Simulation summary

formula; symmetry; method; result
C12H16N2O; P-1; r²SCAN+rVV10; "conduction-band effective mass 20° off the bc-plane normal 5.8 m_0; me* (11° from [110]) 10 m_0; effective mass of electrons at an angle of 10° to the normal of the ab plane 48 m_0"
AuCuTe2; No. 12; r²SCAN+rVV10; "ε2 at 0.5 eV excluding the intraband (Drude) term 17; ε2 at 0.75 eV excluding the intraband (Drude) term 36; ε2 at 1 eV excluding the intraband (Drude) term 21; ε2 at 1.25 eV excluding the intraband (Drude) term 16; ε2 at 1.5 eV excluding the intraband (Drude) term 17; ε2 at 2 eV excluding the intraband (Drude) term 20"